Q: What does r2SCAN+rVV10 with HSE06 band edges give for a film of orthorhombic BaTiO3(010) on tetragonal SnO(001)?
A: The VBO (BaTiO3 − SnO) is -3.01 eV and the CBO (BaTiO3 − SnO) is 0.27 eV.

Q: What does r2SCAN meta-GGA give for the CoSi2/Si(111) interface, with interfacial W?
A: The areal energy density of the interface is 0.88 J m⁻².

Task: estimate the r2SCAN with HSE06 band edges result for the amorphous ZrO2–crystalline HfMoN2 interface, with 4.5 interfacial O atoms per nm² (remark: a learned potential made the glass; doubtful).
Answer: p-type Schottky barrier 3.246 eV

Q: What does a dielectric-dependent hybrid with spin–orbit coupling give for β-Al0.25Ga1.75O3/β-Al0.25In0.25Ga1.5O3 on β-Al0.25In0.25Ga1.5O3(010) (remark: this method failed a lab check: barrier for holes)?
A: The VBO (β-Al0.25Ga1.75O3 − β-Al0.25In0.25Ga1.5O3) is 0.034 eV.

Q: What does r2SCAN+rVV10 with HSE06 band edges give for a monoclinic Hf2Te(001) contact to hexagonal TlInS2(10-10) (remark: this method failed a lab check: a barrier's change between two metals on one substrate)?
A: The n-type Schottky barrier is -0.25 eV and the p-type Schottky barrier is 1.04 eV.

Q: What does r2SCAN with hybrid band edges give for amorphous Ti0.8Al0.2O1.63N0.18 on GaN (remark: a learned potential made the glass)?
A: The valence band offset (barrier for holes) is 0.468 eV.

Q: What does r2SCAN+rVV10 with HSE06 band edges give for Fddd TiSi2(010) on I-42d ZnSnAs2(110) (remark: this method failed a lab check: a barrier's change between two metals on one substrate)?
A: The n-type Schottky barrier is 0.05 eV and the p-type Schottky barrier is 0.59 eV.

Q: What does r2SCAN meta-GGA give for the Y3Si5/Cd2SeTe(001) interface?
A: The areal energy density of the interface is -0.34 J m⁻².

Q: What does r2SCAN with HSE06 band edges give for the Tl/InAs(110) interface (remark: this method failed a lab check: a barrier's change between two contacts on one III–V crystal; this method failed a lab check: a barrier's change between two nitrides or other such compounds on Si or Ge)?
A: The n-type Schottky barrier is -0.30 eV and the p-type Schottky barrier is 0.55 eV.

Task: estimate the a dielectric-dependent hybrid with spin–orbit coupling result for the BiAl0.5Sc0.5O3–SrSn0.75Ti0.25O3 heterointerface grown on SrSn0.75Ti0.25O3(001) (remark: this method failed a lab check: barrier for electrons).
Answer: CBO (SrSn0.75Ti0.25O3 − BiAl0.5Sc0.5O3) 0.831 eV

Q: What does r2SCAN+rVV10 with HSE06 band edges give for a monoclinic CuAl(10-1) contact to rhombohedral RbTmO2(10-14) (remark: this method failed a lab check: a barrier's change between two metals on one substrate; 4f levels left out)?
A: The n-type Schottky barrier is 1.78 eV and the p-type Schottky barrier is 3.33 eV.

Q: What does HSE06 hybrid DFT give for Al-doped PtSi(110)/Si(111) interface (Al on Si site) (1.3 x 10^14 cm^-2) (remark: an idealized interface; the same calculation in r2SCAN failed its lab check)?
A: The E(impurity at interface) − E(impurity in bulk Si) is -2.05 eV, the bulk-to-interface segregation energy ΔE_seg (PtSi bulk reference) is 0.17 eV, the dopant energy difference (PtSi interior minus Si interior) is -2.23 eV and the electron Schottky barrier height shift, doped minus undoped is 0.08 eV.